Task: estimate the rev-vdW-DF2 result for PtTiSe3Te (Cm) (at 1.5 GPa).
Answer: V/N 22 Å³/atom